Calculated properties

According to r²SCAN+rVV10, a top Ga atom (originally bonded to 3 O) carrying 1 SCH3 (the surface has 1 H on its O atoms) on Ga2O3(010) (β phase, bare surface) (1.37 nm² cell) (remark: the surface is metastable, as it has a lower form) has a net Bader charge on the Ga atom of 1.81 e, a net Bader charge of all ligands of -0.34 e, a distance the Ga atom is displaced outwards of 0.37 Å, a minimum Ga-surface bond length of 1.78 Å and a Nb(Ga–surface), remaining of 3.
At the r²SCAN+rVV10 level, the added Ga atom (originally bonded to 6 F) carrying 2 Cl (the surface has 2 F fewer) on GaF3(01-12) with a single GaF3 unit added (2.01 nm² cell) shows a net Bader charge on the Ga atom of 1.94 e, a net Bader charge of all ligands of -1.04 e, a distance the Ga atom is displaced outwards of 0.21 Å, a minimum Ga-surface bond length of 1.90 Å and a Nb(Ga–surface), remaining of 3.